DFT results

orthorhombic SnZn$_3$S$_2$Se$_2$ (Cmm2, No. 35) was studied in PBEsol, where its min. optical phonon freq. at Γ (imag. as negative) equals 37.27 cm^-1, its mean electronic dielectric constant ε$_∞$ equals 8.916 and its mean long-wavelength refractive index equals 2.986.